low-density a-InGaZnO4 (ρ = 5.53 g/cm³), Ga atom (bonded to 4 O at 1.83 to 1.86 Å) (the lower in coupling of 2 such), no defects, quench #4 | LAK on r²SCAN geometries (remark: such values missed their lab check; a learned potential made the glass) | nuclear quadrupole coupling constant C_Q of ⁷¹Ga: -12.2 MHz